Computed values

When the (010) surface of NbW [Cmme] (9.1 Å film) is calculated with WC (remark: doubtful: it includes the strain energy of another functional's geometry), the surface energy is 2.95 J/m².
We ran PBEsol on Mg3CdSnSiO8 [R3m] and found that its energy of mixing from Mg4SnSiO8 and Cd4SnSiO8 in the F-43m structure is 29.19 meV/atom.